First-principles data

According to PET-OMat-S+D3(BJ) (machine-learned potential), Al₂GaPAs₂ in Imm2 (-3% (100) biaxial strain) has a volume per atom of 21.0 Å^3/atom.
According to MS-PBEl, La2Cu6In in P-3m1 has a N(E) within ~0.2 eV of E_F of 0.533 states/eV per atom.
At the PBEsol level, Cu₅PtCo in R3m (+2.4% (0001) biaxial strain) shows a N(E) within ~0.2 eV of E_F of 0.558 states/eV per atom, a degree of spin polarisation around E_F of -37.41 %, a maximum atom-resolved spin moment of 1.636 Bohr magnetons and an avg. in-plane stress (+ = tension) of 7.960 GPa.
According to HSE12s, InNiLa₂Mg in P4/mmm has a computed E_g of 0.00 eV.